compound & space group & theory & volume [A^3/atom] \\
\hline
Zn₂HgSe₃ & I2₁2₁2₁, No. 24 & DFT-HSE06 & 23 \\
ordered Sn₁.₅Ge₀.₅CPb & R3m, No. 160 & DFT-PBEsol & 23 \\
CaLa₂Ni₂ & P2/m, No. 10 & HSEsol & 26 \\
HfTa₂N & P4/nmm, No. 129 & DFT-r2SCAN & 15 \\